Calculated properties

When a polar o-phase (Pca21) ZrO2 (001) film with 6 layers of metal ions and vacuum on both sides (polar axis c, 1×2 cell, 2 OH⁻ on the positive face and 2 H⁺ on the negative face, doped with 1 Sn for Zr per 53 Å² cell, dopants in the middle layers) is calculated with r²SCAN+rVV10 (remark: not checked against measurements; sensitive to the arrangement of H; its sign can depend on which middle layer the dopants took), the E_vac offset change vs. undoped film (P+ face minus P− face) is 0.13 eV.